Simulation summary

Ca2GeO4 (calcium orthogermanate) (Pbam), (111)-oriented surface by r²SCAN → surface energy 0.75 J/m2
praseodymium silver selenide PrAg3Se3 (P-31m) by r2SCAN+rVV10 → formation energy -0.84 eV/atom